formula; functional; remark; result
P63mc MoN(11-20) on P63/mmc MoS2(0001); r2SCAN+rVV10; this method failed a lab check: work of separation; work of separation 1.35 J/m²
film of Sn (110) on BaMoO3 (100); r2SCAN+rVV10; -; "work of separation 1.23 J/m²; shortest interfacial contact distance 2.52 angstrom; contact potential 1.33 eV"
film of WSe2 (0001) on NaCl (100); r2SCAN+rVV10; -; "work of separation 0.243 J/m²; shortest interfacial contact distance 3.61 angstrom; interfacial dipole energy 0.0290 eV"
film of SiGe (110) on CaTa4O11 (11-20); r2SCAN+rVV10; -; "work of separation 1.16 J/m²; shortest interfacial contact distance 1.64 angstrom; interfacial dipole energy -0.601 eV"